DFT results

When the Si(110)/TaC interface is calculated with r2SCAN meta-GGA, the interface energy is 1.03 J/m².